{"formula": "monoclinic hafnium oxide", "sg": "P2_1/c", "case": "substitutional sulfur on the oxygen site neighboring substitutional silicon on the hafnium site", "xc": "r²SCAN", "remark": "the host may rearrange around S_O–Si_Hf(+8); S_O–Si_Hf(+8) may not be converged; S_O(+8) may not be converged; a level of S_O–Si_Hf may be missing", "E_bind (S_O^8+ + Si_Hf^0 -> (S_O–Si_Hf)^8+, > 0 is attractive) [eV]": 3.31}